Computed values

At the HSE06@PBE level, a sheet of Ga5AlSe6 shows a computed band gap of 2.7 eV.
According to PBE, ordered Si0.125Ge0.875 (Pmm2, #25) has a formation energy of 0.0 eV per atom.
According to r²SCAN, SnAl2Ga2O8 (C2/m, #12) (+1% equibiaxial strain in (100)) (remark: doubtful) has a hole mass (harmonic mean over directions) of 3.186 m_e.
According to r²SCAN, MoHfLi2O4 (P-6m2, #187) (remark: doubtful: it includes the strain energy of another functional's geometry) has a formation energy of -2.3 eV per atom.
According to r²SCAN, Sn2PdAu (P3m1, #156) has a density of states within about 0.4 eV of the Fermi level of 0.360 states/eV per atom.
According to HSE06@PBE, SnZrSr2O6 (P4/m, #83) has a computed smallest direct gap of 5.377 eV.
According to PET-OMAD-S (machine-learned potential), InBN2 (P3m1, #156) (lattice fixed to that of GaBN2) (remark: without LO-TO splitting) has a highest zone-center phonon of 1398 cm⁻¹.
According to PBEsol, BaLiCl3 (Pm-3m, #221) has a bulk modulus of 39 GPa.
At the PBEsol level, Sn2Ag3Au3 (Pmm2, #25) (uniaxial ε_[010] = +1.6%, ε⊥ = 0) (remark: doubtful) shows a density of states within about 0.2 eV of the Fermi level of 0.306 states/eV per atom.
At the vdW-DF level, VHfS4 (P-4m2, #115) shows a magnetic moment of 0.2 μB per atom.
At the r²SCAN level, K2LiLuCl6 (R-3m) shows a hole mass (harmonic mean over directions) of 1.619 m_e.
According to PET-OMAD-S (machine-learned potential), ordered Ge0.9Sn0.1 (R3m, #160) has a volume of 24 Å³ per atom.
According to PBE, MoZrN2 (P-6m2, #187) (+0.75% equibiaxial strain in (0001)) has a density of states within about 0.2 eV of the Fermi level of 0.258 states/eV per atom, an energy relative to the unstrained cell of 1.987 meV/atom and a mean in-plane stress, positive in tension of 4.042 GPa.
According to EAM (force field), PdCo3Fe4 (P4/mmm, #123) (remark: doubtful: it relaxed to a cell whose proportions differ from the given one's by over 8%) has a lowest optical phonon at the zone centre (negative if imaginary) of 82.27 cm⁻¹.
At the PBE level, GeSi2O6 (C222, #21) (uniaxial strain ∥ [010]: +2%) shows an energy relative to the unstrained cell of 1.475 meV/atom and a uniaxial stress, positive in tension of 1.768 GPa.
According to HSE06@PBE, Hf3N4 (I-43d, #220) has a computed smallest direct gap of 3.068 eV. Experimentally, Hf3N4 (cubic Th3P4 type, I-43d) has a band gap of 1.8 eV (nearly direct; spectroscopy combined with theory, soft X-ray spectroscopy).
According to HSE06, a sheet of NiBrI (lattice fixed to that of NiClI) has a largest spin moment on one atom of 1.493 μB.
According to PET-OMat-S+D3(BJ) (machine-learned potential), AlSc2N3 (P-3m1, #164) has a volume of 10 Å³ per atom.
At the HSE06 level, a sheet of BiSbSeTe2 (+1% in-plane biaxial strain) (remark: doubtful) shows an ionization energy of 5.5 eV.
According to PBEsol, CuLiO2 (C2/m, #12) (external pressure of 5 GPa) (remark: without LO-TO splitting) has a highest zone-center phonon of 653 cm⁻¹.
At the PBEsol level, CoLa2O4 (I4/mmm, #139) shows a lattice constant a of 3.766 Å, a lattice constant c of 12.68 Å, a density of 7.404 g/cm³, a mean distance to the nearest neighbour of 2.121 Å, a shortest distance from O to its first shell of neighbours of 1.883 Å and a longest distance from O to its first shell of neighbours of 2.349 Å.
According to LDA, Co2NiTiSi2 (P21/c, #14) (shear strain of +3.6% between the [100] and [010] directions) has a density of states within about 0.4 eV of the Fermi level of 0.756 states/eV per atom.
At the PBEsol level, CoNi4Si10 (Immm) (-1% biaxial strain in the (100) plane) shows a computed band gap of 0.0 eV.
At the PBEsol+D3(BJ)+SOC level, ordered AlSb0.25As0.75 (P-43m, #215) shows an electron effective mass of 0.14 electron masses.
According to PBE, a sheet of NiTe (+3.6% in-plane biaxial strain) has a density of states within about 0.2 eV of the Fermi level of 0.937 states/eV per atom and a mean in-plane stress, positive in tension of 1.498 N/m.
At the LDA level, YBaCuFeO5 (P4mm) (+3% uniaxial strain along [001]) shows a magnetic moment of 0.5 μB per atom.
At the LDA level, PbGeCSi (P3m1, #156) (external pressure of 6 GPa) shows a volume of 18 Å³ per atom.
At the PBE level, ordered Ga0.5Al0.5P (R3m, #160) (remark: without LO-TO splitting) shows a highest zone-center phonon of 426 cm⁻¹.
According to PBE, GaInO3 (Cm, #8) (remark: doubtful) has a hole mass (harmonic mean over directions) of 2.574 m_e.
At the PBEsol level, Cu2AlGaO4 (P-3m1) shows a computed smallest direct gap of 1.891 eV.
At the PBE level, alpha-AlNaO2 (remark: doubtful) shows a hole mass (harmonic mean over directions) of 2.314 m_e.
At the r²SCAN level, Nb3MoSe8 (Pmm2) (remark: doubtful: the k-mesh, or the interpolation on it, may be too coarse) shows a density of states within about 0.4 eV of the Fermi level of 0.598 states/eV per atom.